Compound & Space group & Case & lab value & Functional & Remark & Result \\
\hline
SnPtS2SeTe & Pm & sheet, 2 layers & - & PBE+D3(BJ) & doubtful & work function 4.31 eV \\
Ga2Al3P5 & Cm & neutral P vacancy (site 1 of 5), 30-atom cell & - & DFT-PBEsol & doubtful & net spin moment of the cell 0.333 μB; largest spin moment on one atom 0.028 μB \\
HfTiO4 & P21212 & (010) surface, 10.1 Å film & - & rSCAN & - & electron affinity 3.94 eV \\
Pt$_4$S$_4$TeSe$_3$ & - & two-dimensional crystal & - & HSE06@PBE & doubtful & ionization energy 6.63 eV \\
PtSe2 & C2/m & - & - & vdW-DF2 & - & density of states within about 0.4 eV of the Fermi level 0.244 states/eV per atom \\
InGaSe$_2$ (indium gallium selenide) & R3m & two-dimensional crystal, 1-layer slab & - & PET-OMAD-S+D3(BJ) (machine-learned potential) & - & cleavage energy 0.49 J/m2 \\
PbCd5SeS4Te & Cm & - & - & DFT-PBE & - & volume 30.0 Å³/atom \\
Sr$_2$TiNbO$_6$ (strontium titanium niobium oxide) & P4/mmm & neutral O monovacancy (next to 2 Ti), 30-atom supercell & - & DFT-PBEsol & - & density of states within about 0.4 eV of the Fermi level 0.315 states/eV per atom \\
YSc$_2$In$_2$N$_5$ (yttrium scandium indium nitride) & C2/m & (100)-oriented surface, 4.7 Å thick layer & - & DFT-PBEsol & - & surface energy 2.24 J/m2 \\
EuO & Fm-3m & - & ordered moment = 6.9 μB (rock salt, for Eu) & PBE+D4+U & - & largest spin moment on one atom 6.721 μB \\
Cs2PdHgI5Cl & Fmm2 & - & - & SevenNet-0 (machine-learned potential) & - & volume 43.3 Å³/atom \\
MoSeTe & P$\bar{3}$m1 & two-dimensional crystal, 2L & - & PBE0@PBE & - & electron affinity 2.94 eV \\